Simulation summary

With optB88-vdW, we obtain for a Sc3As2Se(001) slab (Immm, orthorhombic) (11.5 Å film) a density of states within about 0.2 eV of the Fermi level of 0.533 states/eV per atom.
Calculations on Cs2InCl5 (I4mm) with DFT-r2SCAN yield a mean electron effective mass of 0.67 m_e.
With DFT-PBEsol, we obtain for a Fe2Ge(10-10) slab (P-62m, hexagonal) (17.1 Å film) a net magnetic moment of 1.4 μB/atom.
With PET-OMat-S (machine-learned potential), we obtain for a BiInSe2(10-10) slab (R-3m, rhombohedral) (6.1 Å film) a surface energy of 0.3 J/m2.
Calculations on GeSiN2O (Pmm2, orthorhombic) with DFT-HSE06 yield a calculated widest gap near the Fermi level of 5.339 eV and a calculated gap between filled and empty levels of 5.339 eV.
Calculations on a neutral Si_V center in VMgSiO5 (Cc, monoclinic) (32-atom cell) with DFT-PBEsol yield a net spin moment of the cell of 3 μB and a largest spin moment on one atom of 0.784 μB.
Calculations on a neutral V_Zr center (site 2 of 3) in Zr5C3N2 (R-3m, rhombohedral) (40-atom cell, from the pure elements) with DFT-PBEsol yield a formation energy of 6.5 eV.
With optPBE-vdW, we obtain for a Ga2PdPtZr2(11-20) slab (P-6m2, hexagonal) (11.2 Å film) a calculated band gap of 0.0 eV.